Calculated properties

ordered Mg0.4Hg0.2Zn0.4Se [I-4m2]
functional: r2SCAN
ΔEf: -0.96 eV atom⁻¹

CaAg2S2 [I4_1/amd], on the lattice of SrAg2S2
functional: HSE06
computed electronic band gap: 2.95 eV

TiVPt2Se8 [P2/m]
functional: PBEsol+DMFT
long-time d-shell moment in the paramagnet (maximum over sites): 1.333 Bohr magnetons
largest instantaneous d-electron local moment: 2.129 Bohr magnetons
QP mass enhancement: 2.350

Hf2CrMn [Fm-3m], -3% uniaxial strain along [111]
functional: r²SCAN+SOC
magnetic moment per atom: 0.68 μB/atom

Li2SiF6 [P321]
functional: r2SCAN
remark: without LO-TO splitting
highest optical phonon frequency at Γ: 803 cm⁻¹

TiMnTe4 [C2/m], -1.6% biaxial strain in the (100) plane
functional: rev-vdW-DF2
atomic volume: 25.7 Å3/atom

MnPtSi2 [P21]
functional: MACE-MPA-0 (machine-learned potential)
wavenumber of the lowest-lying optical phonon at the Brillouin zone centre (negative if imaginary): 54.67 cm⁻¹

ZrPdNiAl [P-6m2]
functional: PBEsol
electronic DOS in a window of about ±0.2 eV centered on the Fermi energy: 0.675 states/eV per atom